{"compound": "bare Ti(0001)", "system": "ordered monolayer of the phosphonic acid C8H19O3P (R-PO(OH)2 → RPO3H* + ½ H2, R = octyl), 4.49 molecules per nm², 1 per cell", "method": "rev-vdW-DF2", "remark": "not checked against measurements; r2SCAN+rVV10's magnetism here may be an artefact; without spin, though the layer may be magnetic", "reaction energy per molecule (from the uncoated surface and the gas, negative if favourable) [eV]": -4.45, "reaction energy per area (from the uncoated surface and the gas, negative if favourable) [eV/nm²]": -20.0}
{"compound": "clean Ta(110)", "system": "ordered monolayer of the carboxylic acid C12H22O2 (R-COOH → RCOO* + ½ H2, R = undec-10-enyl), molecular coverage 4.35 nm⁻², 1 per periodic cell", "method": "rev-vdW-DF2", "remark": "not checked against measurements; a carboxylate has bent over, and binds through its carbon too", "reaction energy per molecule (from the uncoated surface and the gas, negative if favourable) [eV]": -4.12, "reaction energy per area (from the uncoated surface and the gas, negative if favourable) [eV/nm²]": -17.9}
{"compound": "bare GaN(10-10)", "system": "ordered monolayer of the phosphonic acid C6H7O3P (R-PO(OH)2 → RPO3H* + H*, R = phenyl, H* on a surface anion), 2.43 molecules per nm², 2 per cell", "method": "BEEF-vdW on rev-vdW-DF2 geometries", "remark": "not checked against measurements; protons moved, so the layer isn't quite the equation's product", "reaction energy per molecule (from the uncoated surface and the gas, negative if favourable) [eV]": -4.95}
{"compound": "clean Co(0001)", "system": "ordered monolayer of the thiol C11H22S (R-SH → RS* + ½ H2, R = undec-10-enyl), molecular coverage 4.76 nm⁻², 1 per periodic cell", "method": "BEEF-vdW on rev-vdW-DF2 geometries", "remark": "not checked against measurements", "reaction energy per molecule (from the uncoated surface and the gas, negative if favourable) [eV]": -1.86, "work function of the uncoated surface [eV]": 5.13}
{"compound": "clean Pt(111)", "system": "ordered monolayer of the carboxylic acid C13H26O2 (R-COOH → RCOO* + ½ H2, R = dodecyl), molecular coverage 3.75 nm⁻², 1 per periodic cell", "method": "rev-vdW-DF2", "remark": "not checked against measurements", "reaction energy per molecule (from the uncoated surface and the gas, negative if favourable) [eV]": -1.22, "reaction energy per area (from the uncoated surface and the gas, negative if favourable) [eV/nm²]": -4.6, "work function of the uncoated surface [eV]": 5.99}
{"compound": "bare tetragonal SrTiO3(001), SrO-ended", "system": "ordered monolayer of the alcohol C10H5F17O (R-OH → RO* + H*, R = 1H,1H,2H,2H-perfluorodecyl, H* on a surface anion), 1.65 molecules per nm², 1 per cell", "method": "BEEF-vdW on rev-vdW-DF2 geometries", "remark": "not checked against measurements", "reaction energy per molecule (from the uncoated surface and the gas, negative if favourable) [eV]": -2.24}
{"compound": "uncoated wurtzite-phase ZnO (10-10)", "system": "ordered monolayer of the amine C12H27N (R-NH2 → RNH2*, R = dodecyl), molecular coverage 2.98 nm⁻², 1 per periodic cell", "method": "r2SCAN+rVV10 on rev-vdW-DF2 geometries", "remark": "not checked against measurements", "reaction energy per molecule (from the uncoated surface and the gas, negative if favourable) [eV]": -2.53}
{"compound": "bare β-Ga2O3(010)", "system": "ordered monolayer of the sulfonic acid C8H18O3S (R-SO3H → RSO3* + H*, R = octyl, H* on a surface anion), 2.91 molecules per nm², 2 per cell", "method": "r2SCAN+rVV10 on rev-vdW-DF2 geometries", "remark": "not checked against measurements; the uncoated surface has a lower, rebuilt form", "reaction energy per molecule (from the uncoated surface and the gas, negative if favourable) [eV]": -3.83}
{"compound": "clean (-111) surface of monoclinic HfO2", "system": "ordered monolayer of the phosphonic acid C6H2F5O3P (R-PO(OH)2 → RPO3H* + H*, R = pentafluorophenyl, H* on a surface anion), molecular coverage 2.29 nm⁻², 1 per periodic cell", "method": "r2SCAN+rVV10 on rev-vdW-DF2 geometries", "remark": "not checked against measurements; protons moved, so the layer isn't quite the equation's product", "reaction energy per molecule (from the uncoated surface and the gas, negative if favourable) [eV]": -4.40}
{"compound": "bare NiAl(110)", "system": "ordered monolayer of the alkyne C6H10 (R-C≡CH → RCC* + ½ H2, R = butyl), 3.46 molecules per nm², 2 per cell", "method": "BEEF-vdW on rev-vdW-DF2 geometries", "remark": "not checked against measurements", "reaction energy per molecule (from the uncoated surface and the gas, negative if favourable) [eV]": -0.93, "work function of the uncoated surface [eV]": 4.91}
{"compound": "clean Au(111)", "system": "ordered monolayer of the amine C12H27N (R-NH2 → RNH2*, R = dodecyl), molecular coverage 4.58 nm⁻², 1 per periodic cell", "method": "rev-vdW-DF2", "remark": "not checked against measurements; without the herringbone reconstruction", "reaction energy per molecule (from the uncoated surface and the gas, negative if favourable) [eV]": -1.42, "reaction energy per area (from the uncoated surface and the gas, negative if favourable) [eV/nm²]": -6.5, "work function of the uncoated surface [eV]": 5.44}
{"compound": "clean β-Mo2N(001) slab", "system": "ordered monolayer of the carboxylic acid C5H10O2 (R-COOH → RCOO* + ½ H2, R = butyl), molecular coverage 5.54 nm⁻², 1 per periodic cell", "method": "r2SCAN+rVV10 on rev-vdW-DF2 geometries", "remark": "not checked against measurements; r2SCAN+rVV10's magnetism here may be an artefact; the uncoated surface has a lower, rebuilt form", "reaction energy per molecule (from the uncoated surface and the gas, negative if favourable) [eV]": -2.90}
{"compound": "clean Ni(111)", "system": "ordered monolayer of the thiol C6HF5S (R-SH → RS* + ½ H2, R = pentafluorophenyl), molecular coverage 3.21 nm⁻², 2 per periodic cell", "method": "rev-vdW-DF2", "remark": "not checked against measurements", "reaction energy per molecule (from the uncoated surface and the gas, negative if favourable) [eV]": -1.95, "reaction energy per area (from the uncoated surface and the gas, negative if favourable) [eV/nm²]": -6.3, "work function of the uncoated surface [eV]": 5.36}
{"compound": "bare CoSi2(111), ending in a Si-Co-Si trilayer", "system": "ordered monolayer of the amine C12H27N (R-NH2 → RNH2*, R = dodecyl), molecular coverage 4.1 nm⁻², 2 per periodic cell", "method": "optB88-vdW on rev-vdW-DF2 geometries", "remark": "not checked against measurements; not every molecule is bonded to the surface", "reaction energy per molecule (from the uncoated surface and the gas, negative if favourable) [eV]": -2.05}
{"compound": "bare rutile GeO2(110)", "system": "ordered monolayer of C6H6O (R-OH → RO* + H*, R = phenyl, H* on a surface anion), molecular coverage 2.8 nm⁻², 1 per periodic cell", "method": "BEEF-vdW on rev-vdW-DF2 geometries", "remark": "not checked against measurements; sensitive to the slab's thickness", "reaction energy per molecule (from the uncoated surface and the gas, negative if favourable) [eV]": -1.25}
{"compound": "clean TiN(100) surface", "system": "ordered monolayer of the phosphonic acid C6H6F9O3P (R-PO(OH)2 → RPO3H* + ½ H2, R = 1H,1H,2H,2H-perfluorohexyl), molecular coverage 3.74 nm⁻², 2 per periodic cell", "method": "optB88-vdW on rev-vdW-DF2 geometries", "remark": "not checked against measurements", "reaction energy per molecule (from the uncoated surface and the gas, negative if favourable) [eV]": -3.97}